First-principles data

- Li2InAlTe4 [I-4]: HSE12 volume 31.4 Å³/atom